[DFT (r2SCAN)] ZnNiCa3 in C2/m: nearest neighbours (Ni–Ni) = 2.28 Å, nearest neighbours (Zn–Zn) = 2.48 Å, nearest neighbours (Ca–Ni) = 2.87 Å
[DFT (r2SCAN)] GaCu4Pd7 in P-3m1: nearest neighbours (Cu–Cu) = 2.45 Å, nearest neighbours (Pd–Ga) = 2.46 Å, nearest neighbours (Pd–Cu) = 2.54 Å